{"compound": "H loss from adsorbed NH₃ to give NH₂* and H* on Ru(0001) after preadsorption of 1.3 C5H5 per nm²", "system": "slab area 1.59 × 10⁻¹⁴ cm² per cell", "method": "r2SCAN+rVV10//rev-vdW-DF2", "remark": "the same calculation in rev-vdW-DF2 missed its lab check on clean surfaces' barriers; the clean surface's cell may differ in width", "energy of the transition state less that on the clean surface, both relative to the gas [eV]": 0.16}
{"compound": "reaction Rh(C2H4)2(Cp)* + O* → Rh(cyclo[CCHCHCHCH])(C2H4)2* + OH* on Rh(111) precovered with 10.2 O per nm²", "system": "slab area 1.57 × 10⁻¹⁴ cm² per cell", "method": "rev-vdW-DF2", "remark": "this method missed its lab check on clean surfaces' barriers; it binds differently on the clean surface; the clean surface's cell may differ in width", "energy of the transition state less that on the clean surface, both relative to the gas [eV]": 1.14}
{"compound": "MoO₂I₂(ads) → MoO₂I(ads) + I(ads) on Mo(110) at a C precoverage of 8.9 nm⁻²", "system": "slab area 1.12 × 10⁻¹⁴ cm² per cell", "method": "RPBE//rev-vdW-DF2", "remark": "the layer has a lower arrangement that the search missed; the surface itself rearranges; the layer rearranges into a higher form than its reference, and a lower one may exist; may include a further rebuilding of the surface; the clean surface's value is doubtful", "energy of the transition state less that on the clean surface, both relative to the gas [eV]": -0.74}
{"compound": "reaction Cu(acac)2* → Cu(acac)* + acac* on Al-terminated θ-CuAl2(001) precovered with 3.8 CH3 per nm²", "system": "1.83 nm² cell, acac: acetylacetonate", "method": "RPBE//rev-vdW-DF2", "remark": "the barrier may be far too high, as the path may not begin at the reactant's lowest pose; the surface itself rearranges; the layer rearranges into a higher form than its reference, and a lower one may exist; the search may have missed a lower arrangement of the layer; an earlier saddle may be higher; the clean surface's value is doubtful; it binds differently on the clean surface", "energy of the transition state less that on the clean surface, both relative to the gas [eV]": 1.27}
{"compound": "reaction N₂H₄* + F* → NH₂NH* + HF* on Ir(111) precovered with 11.6 F per nm²", "system": "slab area 1.03 × 10⁻¹⁴ cm² per cell", "method": "RPBE//rev-vdW-DF2", "energy of the transition state less that on the clean surface, both relative to the gas [eV]": -1.05}
{"compound": "reaction H2* → 2 H* on Si-terminated tetragonal MoSi2(112) precovered with 16.9 F per nm²", "system": "slab area 1.24 × 10⁻¹⁴ cm² per cell", "method": "RPBE//rev-vdW-DF2", "remark": "the barrier may be too high, as the path starts above the reactants' lowest state; the surface itself rearranges; the layer rearranges into a higher form than its reference, and a lower one may exist; may include a further rebuilding of the surface; the saddle is mainly another motion than the bond's breaking; it binds differently on the clean surface", "energy of the transition state less that on the clean surface, both relative to the gas [eV]": 0.68}
{"compound": "reaction AlH3(N(CH3)3)* → AlH3* + N(CH3)3* on Al/Ni-terminated NiAl(110) precovered with 12.8 Al per nm²", "system": "slab area 0.94 × 10⁻¹⁴ cm² per cell", "method": "RPBE//rev-vdW-DF2", "remark": "only an estimate, as no saddle converged; the clean surface's value is doubtful", "energy of the transition state less that on the clean surface, both relative to the gas [eV]": 0.26}